First-principles data

copper(I) tetrathiophosphate (Cu₃PS₄) (space group #31), nickel-on-copper substitution (Ni_Cu)
functional: the study of a defect (r2SCAN, against HSE06's band edges)
ΔEf of the defect at midgap under optimal growth conditions for its formation: 0.57 eV

RaGeSi₅N₈ (space group #31), aluminum-on-silicon substitution (Al_Si)
functional: the study of a defect (r2SCAN, against HSE06's band edges, with one trapped carrier's self-interaction removed)
ΔEf of the defect at midgap under optimal growth conditions for its formation: -0.43 eV

GaMg₄AgY₃K₃Se₃S₉ (space group #143), phosphorus-on-sulfur substitution (P_S)
functional: the study of a defect (r2SCAN, against HSE06's band edges, with one trapped carrier's self-interaction removed)
ΔEf of the defect at midgap under optimal growth conditions for its formation: 2.16 eV

diantimony trioxide (Sb₂O₃) (space group #62), nickel interstitial defect (Niᵢ)
functional: the study of a defect (r2SCAN+rVV10, against HSE06's band edges)
ΔEf of the defect at midgap under optimal growth conditions for its formation: 1.62 eV
nickel interstitial defect formation energy relative to the pure element, with the Fermi level at midgap: 1.22 eV

Zr₃AcBa₂AsO₈ (space group #51), hydrogen interstitial defect (Hᵢ)
functional: the study of a defect (r2SCAN, against HSE06's band edges)
ΔEf of the defect at midgap under optimal growth conditions for its formation: 1.16 eV

Al₅GaP₆ (space group #157), silicon-on-phosphorus substitution (Si_P)
functional: the study of a defect (r2SCAN+rVV10, against HSE06's band edges, with one trapped carrier's self-interaction removed)
ΔEf of the defect at midgap under optimal growth conditions for its formation: 1.34 eV

BeZnTe₂ (space group #160), hydrogen interstitial defect (Hᵢ)
functional: the study of a defect (r2SCAN, against HSE06's band edges)
ΔEf of the defect at midgap under optimal growth conditions for its formation: 1.25 eV

LaNaSe₂ (space group #141), arsenic-on-selenium substitution (As_Se)
functional: the study of a defect (r2SCAN+rVV10, against HSE06's band edges)
ΔEf of the defect at midgap under optimal growth conditions for its formation: 1.09 eV